Simulation summary

PBEsol predicts that Mn5Fe3Co4Sn2Si2 in I-42m, no. 121 has an energy relative to the composition-weighted average of Mn4Co2SnSi and Fe4Co2SnSi in their P-4m2 forms of 61.97 meV/atom, a Poisson's ratio (Hill) of 0.321, a longitudinal sound speed in the polycrystalline material of 6.266 km/s, a shear sound speed (polycrystalline) of 3.218 km/s and a θD from the mean sound velocity of 472.5 K.